DFT results

According to revPBE+D3, NbMn2 (space group P6_3/mmc, #194) has a m_spin(Nb) of 0.01 Bohr magnetons and a m_spin(Mn) of 0.77 Bohr magnetons.

At the DFT (LDA) level, A15 triniobium aluminide shows a m_spin(Nb) of 0.00 Bohr magnetons.

According to revPBE, Nb3Au (space group Pm-3n, #223) has a m_spin(Nb) of 0.00 Bohr magnetons.

At the DFT-r2SCAN level, cubic Laves phase NbCr2 shows a m_spin(Nb) of 0.00 Bohr magnetons and a m_spin(Cr) of 0.00 Bohr magnetons.

According to rev-vdW-DF2, GaNb4S8 (space group F-43m) has a m_spin(Nb) of 0.00 Bohr magnetons.

According to DFT-PBEsol, C14 Laves phase NbFe2 (space group P63/mmc) has a m_spin(Nb) of 0.10 Bohr magnetons and a m_spin(Fe) of 0.89 Bohr magnetons.